Calculated properties

| formula | space group | functional | calculated VBM–CBM gap [eV] |
|---|---|---|---|
| W3Ge2Si4 | C2/m | PW91 | 0.00 |